Calculations on the gas-phase dissociative electron attachment e⁻ + TiCp(OH)3 → TiCp(OH)2⁻ + OH with ωB97M-V//ωB97X-D3(BJ) (remark: not checked against measurements; a ground state's spin is unsure) yield a thermodynamic threshold (T = 0 K) of 3.82 eV. With PBE0-D3(BJ)//ωB97X-D3(BJ), we obtain for fragmentation of a free BaBr molecule into atomic barium and the Br⁻ anion upon electron capture (remark: not checked against measurements) a thermodynamic threshold (T = 0 K) of 0.92 eV. With B2GP-PLYP-D3(BJ)//ωB97X-D3(BJ), we obtain for the gas-phase dissociative electron attachment e⁻ + TeHMe → TeH + CH3⁻ (remark: not checked against measurements) a thermodynamic threshold (T = 0 K) of 2.18 eV. Calculations on the gas-phase ion-pair formation e⁻ + ScCl2(NEtMe) → ScCl(NEtMe)⁺ + Cl⁻ + e⁻ with r²SCAN-D4//ωB97X-D3(BJ) (remark: not checked against measurements) yield a thermodynamic threshold (T = 0 K) of 7.45 eV.